Simulation summary

## GaN(10-10), otherwise clean, with a single Mg in the closest top site of the same kind not bonded to the site, reaction CH3* + H* → CH4(g) (recombinative desorption) at two bonded surface atoms (Ga-CH3 and N-H), 1.32 nm² supercell
r²SCAN+rVV10 results
C-H distance at the transition state (a bond that the reaction forms): 1.38 Å
Ga-C distance at the transition state (a bond that the reaction breaks): 2.22 Å
N-H distance at the transition state (a bond that the reaction breaks): 1.43 Å
lower bound on the transition state's imaginary frequency: 1523 cm-1